Simulation summary

Task: estimate the HSE03 result for Ag₄HfMg (Cmmm).
Answer: computed band gap 0.00 eV

Q: What does HSE06+D3(BJ) give for ordered CaI₀.₅Cl₁.₅ (Cm)?
A: The computed band gap is 5.27 eV.

Task: estimate the DFT-HSE06 result for ZnSn2C3N6 (C2/m) (at 16 GPa).
Answer: lattice constant a 5.475 Å, lattice constant b 10.86 Å, lattice constant c 5.231 Å, density 4.952 g/cm³, mean distance to the nearest neighbour 1.472 Å and mean distance from the Sn site to its 6 nearest neighbours 2.441 Å

Q: What does WC give for Ir₃MoRu₃Ti (P4mm)?
A: The density of states within about 0.2 eV of the Fermi level is 0.824 states/eV per atom.

Task: estimate the DFT-HSE06 result for Hf₃S₃Se₂Te (P3m1).
Answer: density of states within about 0.2 eV of the Fermi level 0.143 states/eV per atom

Task: estimate the DFT-r2SCAN result for L12 CrNi₃ (Pm3̄m) (ε_[001] = +1%, uniaxial).
Answer: density of states within about 0.2 eV of the Fermi level 1.070 states/eV per atom, mean Fermi velocity 2.142 10⁵ m/s, spin polarisation near the Fermi level 80.18 %, largest spin moment on one atom 2.672 μB, energy relative to the unstrained cell 0.405 meV/atom and uniaxial stress, positive in tension 1.363 GPa

Q: What does DFT-r2SCAN give for C₂SiTi (P4̄m2) (ε_[100] = +2.4%, uniaxial)?
A: The lattice constant c is 4.571 Å, the density is 3.487 g/cm³, the mean distance to the nearest neighbour is 1.946 Å, the shortest distance from C to its first shell of neighbours is 1.910 Å, the longest distance from C to its first shell of neighbours is 2.041 Å and the mean transverse strain is -0.545 %.

Task: estimate the DFT-r2SCAN result for Al₂GaP₃ (R3).
Answer: lattice constant a 6.683 Å, lattice constant c 19.05 Å, density 2.928 g/cm³ and mean distance to the nearest neighbour 2.366 Å

Task: estimate the SOGGA result for CaSn2Br6 (R-3m).
Answer: computed smallest direct gap 2.069 eV

Q: What does DFT-PBEsol give for tetragonal Heusler FeRh₂Sb?
A: The energy of formation is -0.21 eV/atom.

Task: estimate the evGW@r²SCAN result for ordered CdS₀.₅Se₀.₅ (P4̄m2) ((110)-plane biaxial strain: +3%).
Answer: computed smallest direct gap 1.663 eV

Task: estimate the HSE12 result for CaMg5As4 (P-3m1).
Answer: elastic Debye temperature 353.4 K

Task: estimate the PET-OMat-S (machine-learned potential) result for IrPd (P4/mmm) (remark: without LO-TO splitting).
Answer: top optical phonon 203 cm-1

Q: What does MACE-MPA-0 (machine-learned potential) give for KNa₂OPS₃ (Cm) ((001)-plane biaxial strain: +3%)?
A: The energy relative to the unstrained cell is 1.955 meV/atom and the mean in-plane stress, positive in tension is -0.224 GPa.

Q: What does DFT-PBEsol give for CTaTi (Cm)?
A: The phonon-limited resistivity at 300 K is 106.0 μΩ cm.

Task: estimate the HSE06+D3(BJ) result for InSe₃ (P1).
Answer: mean electron mass 0.26 m_e

Task: estimate the PET-OMat-S (machine-learned potential) result for Ge₂Si₃Sn (I4̄m2) (ε_[001] = +2.4%, uniaxial).
Answer: volume 23.9 Å³/atom

Task: estimate the DFT-r2SCAN result for RbZnP (P4/nmm).
Answer: volume 24.3 Å³/atom

Task: estimate the r²SCAN+rVV10 result for Ti2Pd2GeSi (R3m).
Answer: energy of formation -0.69 eV/atom

Task: estimate the r²SCAN+SOC result for CIrV₂ (R3m).
Answer: density of states within about 0.2 eV of the Fermi level 0.492 states/eV per atom and mean Fermi velocity 3.175 10⁵ m/s

Q: What does DFT-r2SCAN give for LiNbO2 (P63/mmc) (+2% uniaxial strain along [11-20])?
A: The lattice constant a is 2.906 Å, the lattice constant c is 10.39 Å, the density is 5.690 g/cm³, the mean distance to the nearest neighbour is 2.098 Å, the shortest distance from O to its first shell of neighbours is 2.089 Å and the longest distance from O to its first shell of neighbours is 2.150 Å.
In the lab, unstrained LiNbO2 (hexagonal, P63/mmc) shows a = 2.906, c = 10.447 Å (X-ray powder diffraction).

Q: What does SG4 give for CuPt (P4/nmm)?
A: The volume is 13.2 Å³/atom.

Task: estimate the DFT-PBEsol result for CuLuSi (P6₃/mmc).
Answer: lowest optical phonon at the zone centre (negative if imaginary) -78.60 cm⁻¹

Q: What does HSE06+D3(BJ) give for F (I4/m) (at 1 GPa)?
A: The lowest optical phonon at the zone centre (negative if imaginary) is -55.51 cm⁻¹.

Q: What does PET-MAD-S 1.6 (machine-learned potential) give for F₆Na₈S (R3̄)?
A: The elastic constant C11 is 57.97 GPa, the elastic constant C12 is 35.34 GPa, the elastic constant C13 is 18.11 GPa, the elastic constant C33 is 38.87 GPa and the elastic constant C44 is 6.96 GPa.

Task: estimate the DFT-r2SCAN result for InGa2Al3P6 (P-4m2) (remark: without LO-TO splitting).
Answer: top optical phonon 468 cm-1

Task: estimate the HSEsol result for TiWN2 (I41/amd).
Answer: density of states within about 0.2 eV of the Fermi level 0.430 states/eV per atom

Task: estimate the DFT-r2SCAN result for ordered In₀.₈Al₀.₂As (I4̄m2) (remark: without LO-TO splitting).
Answer: top optical phonon 346 cm-1

Task: estimate the optB88-vdW result for double perovskite F₆GaK₂Na.
Answer: volume 14.2 Å³/atom

Task: estimate the MS0 result for Al₃InNSb₃ (R3m).
Answer: density of states within about 0.2 eV of the Fermi level 0.103 states/eV per atom

Task: estimate the SG4 result for Al₂AsIn₄PSb₄ (C2).
Answer: shear modulus (Hill average) 23.47 GPa, Young's modulus (Hill average) 61.23 GPa, highest zone-centre vibration of the computed cell 343.1 cm⁻¹, Poisson's ratio (Hill average) 0.304, Vickers hardness (empirical estimate) 3.545 GPa and longitudinal speed of sound in a polycrystal 4.023 km/s

Q: What does MACE-MPA-0 (machine-learned potential) give for BaO₂Ru₂S₄ (C2) (remark: doubtful: it relaxed to a cell whose proportions differ from the given one's by over 8%; without LO-TO splitting)?
A: The top optical phonon is 464 cm-1.